{"compound": "dehydrated amorphous SiO2 surface exposing strained silicon atoms and bearing 1.4 free OH groups per square nanometer", "system": "F atom (bonded to Si of the surface; F-surface Si 1.57 Å) of reacted NF3 (split into FNO (with O from the slab, with no bond to the surface) and 2 × F (on Si)), adsorbate coverage of 0.69 per nm²", "method": "r2SCAN on r2SCAN+rVV10 geometries", "remark": "one small patch, and a learned potential made the glass; the surface is metastable, as it has a lower form; other products may be lower", "ground-state QTAIM charge of F [e]": -0.83, "Bader charge on F in the core-hole state, including the charge of the hole [e]": 0.00, "adsorbate Bader electron gain in the core-hole state (overstates charge transfer)": 0.17}
{"compound": "single Ru adatom on one pseudomorphic layer of Mo grown on W(110)", "method": "transition-state theory on r2SCAN+rVV10", "remark": "not checked against measurements; the added element's arrangement is assumed", "hopping rate per path in the easiest direction at 25 °C [s⁻¹]": 0.58, "hopping rate per path in the easiest direction at 100 °C [s⁻¹]": 190, "hopping rate per path in the easiest direction at 250 °C [s⁻¹]": 140000, "hopping rate per path in the easiest direction at 400 °C [s⁻¹]": 5.4e+06}